First-principles data

| formula | space group | functional | peak figure of merit with electrons at 600 K for the lattice scaled from 300 K |
|---|---|---|---|
| Mg2CdTe3 | #9 | derived from AMSET without the carriers' screening of phonons (r2SCAN's bands fitted to HSE06's, with spin-orbit coupling), and from the phonons' Boltzmann equation (r2SCAN+rVV10) | 0.106 |
| Cu2MgSiSe4 | #31 | derived from AMSET without the carriers' screening of phonons (r2SCAN's bands fitted to HSE06's, with spin-orbit coupling), and from the phonons' Boltzmann equation (r2SCAN) | 0.19 |
| Al2Te2Se | #44 | derived from AMSET without the carriers' screening of phonons (r2SCAN's bands fitted to HSE06's, with spin-orbit coupling), and from the phonons' Boltzmann equation (r2SCAN+rVV10) | 0.342 |
| Sr2Bi2Te5 | #164 | derived from AMSET without the carriers' screening of phonons (r2SCAN's bands fitted to HSE06's, with spin-orbit coupling), and from the phonons' Boltzmann equation (r2SCAN+rVV10) | 0.113 |